Computed values

fluorinated α-Al2O3(0001), with 10.2 F per nm², reaction Al* + 3 F* → Al vacancy + AlF3(g) at a top Al atom (originally bonded to 3 F and 3 O), in a rebuilt form of the surface, 1.37 nm² cell by r2SCAN+rVV10 (remark: not checked against measurements; the starting site has a lower form; the surface has many rebuilt forms, and lower ones may exist) -> etch product desorption energy 4.73 eV
HfF4(100) with an extra HfF4 formula unit, reaction Hf(acac)2* + 2 F* → HfF2(acac)2(g) at the added Hf atom (originally bonded to 6 F), 1.52 nm² cell by rev-vdW-DF2//r2SCAN+rVV10 (remark: not checked against measurements) -> etch product desorption energy 2.38 eV
non-crystalline AlF3, reaction Al(NMe2)2* + F* → Al vacancy + AlF(NMe2)2(g) at a top Al atom (originally bonded to 5 F), 1.39 nm² cell by ωB97M-V//r2SCAN+rVV10 (remark: not checked against measurements; one site of one small amorphous model) -> etch product desorption energy 4.67 eV
F-terminated β-Ga2O3(010) (11.6 F/nm²), reaction Ga(OH)2* + F* → Ga vacancy + GaF(OH)2(g) at a top Ga atom (originally bonded to 3 F and 2 O), 1.37 nm² cell by RPBE//r2SCAN+rVV10 (remark: not checked against measurements; the surface is metastable, as it has a lower form) -> etch product desorption energy 2.63 eV
β-ZrF4(100), reaction Zr(PMe3)* + 4 F* → Zr vacancy + ZrF4(PMe3)(g) at a top Zr atom (originally bonded to 6 F), 1.54 nm² cell by rev-vdW-DF2//r2SCAN+rVV10 (remark: not checked against measurements) -> etch product desorption energy 3.22 eV
amorphous HfO2 with 6.7 F per nm², reaction HfBr* + 3 F* → Hf vacancy + HfF3Br(g) at a top Hf atom (originally bonded to 5 F and 1 O), 1.19 nm² cell by ωB97M-V//r2SCAN+rVV10 (remark: not checked against measurements; one patch of a glass that a learned potential made; the surface is metastable, as it has a lower form) -> etch product desorption energy 4.56 eV
fluorinated w-ZnO(10-10) (11.9 F/nm²), reaction ZnBr* + F* → Zn vacancy + ZnFBr(g) at a top Zn atom (originally bonded to 4 F and 1 O), 1.34 nm² cell by rev-vdW-DF2//r2SCAN+rVV10 (remark: not checked against measurements; the surface is metastable, as it has a lower form) -> etch product desorption energy 2.16 eV